rhombohedral NaN3 (sodium azide) in #166 by r2SCAN, of the electrons alone, at long wavelengths → optical anisotropy Δn 0.407, real part of the refractive index 1.515 [experimental value: size of the birefringence 0.36 (at 589 nm), refractive index 1.38 (in the basal plane)]